DFT results

Sc4NO3 in Pm-3m / r²SCAN / calculated band gap 0.00 eV
Li2ScAlO4 in R-3m / mBJ / mean electron effective mass 1.70 electron masses
Sr3ZrTi2O9 in P-3m1 / SevenNet-l3i5 (machine-learned potential) / bulk modulus 158 GPa
V5Ge in P-62m, with the lattice vectors of Ti5Ge / HISS / density of states within about 0.2 eV of the Fermi level 0.917 states/eV per atom